amorphous form of InGaZnO4, H atom (neighbours In at 1.87 Å (which has 5 O), In at 2.09 Å (4 O); nearest O at 2.65 and 2.73 Å) at an O vacancy holding one H (charge 0; as H on metal; the missing O was bonded to 1 In, 1 Ga and 1 Zn; nearest metals In at 1.9 Å, Zn at 2.0 Å, Ga at 2.3 Å, In at 2.8 Å and In at 3.5 Å); DFT-r2SCAN (remark: a learned potential made the glass; it may ionize in a larger cell; this form is never the stable one in HSE06); site-projected s spin magnetisation (PAW sphere) 0.031 electrons